{"compound": "Ge1 Li1 Ru1", "space_group": "P4/nmm", "method": "r2SCAN", "remark": "the magnetic order is undecided", "largest local moment [μ_B]": 0.86, "magnetic polarization J [T]": 0.19, "spin polarization ratio at the Fermi energy (absolute value) [%]": 36, "min(E_non-FM) − EFM [meV per magnetic atom]": 0.0}
{"compound": "ZrFeSb", "space_group": "Pnma", "method": "PBE", "largest local moment [μ_B]": 1.50, "magnetic polarization J [T]": 0.00, "spin polarization ratio at the Fermi energy (absolute value) [%]": 0.0, "min(E_non-FM) − EFM [meV per magnetic atom]": -40}
{"compound": "MgNbF6", "space_group": "P-1", "method": "r2SCAN", "largest local moment [μ_B]": 0.49, "magnetic polarization J [T]": 0.10, "min(E_non-FM) − EFM [meV per magnetic atom]": 0.0}
{"compound": "Ca1 Dy1 O6 V2", "space_group": "P-1", "method": "r2SCAN+U", "remark": "4f moments left out; the magnetic order is undecided", "largest local moment [μ_B]": 1.40, "magnetic polarization J [T]": 0.00, "min(E_non-FM) − EFM [meV per magnetic atom]": -1}
{"compound": "H1 Mn2 O4", "space_group": "Pm", "method": "r2SCAN+U", "remark": "the magnetic order is undecided", "largest local moment [μ_B]": 3.28, "magnetic polarization J [T]": 0.00, "min(E_non-FM) − EFM [meV per magnetic atom]": -17}
{"compound": "Fe2VS4", "space_group": "Pc", "method": "r2SCAN+rVV10", "largest local moment [μ_B]": 3.42, "magnetic polarization J [T]": 0.00}
{"compound": "Bi1 Eu3 N1", "space_group": "Pm-3m", "method": "r2SCAN", "largest local moment [μ_B]": 6.67, "magnetic polarization J [T]": 1.89, "spin polarization ratio at the Fermi energy (absolute value) [%]": 97, "min(E_non-FM) − EFM [meV per magnetic atom]": 44}
{"compound": "As2 F1 Mn2 Rb3", "space_group": "I4/mmm", "method": "PBE", "largest local moment [μ_B]": 3.58, "magnetic polarization J [T]": 0.00, "spin polarization ratio at the Fermi energy (absolute value) [%]": 0.0, "min(E_non-FM) − EFM [meV per magnetic atom]": -442}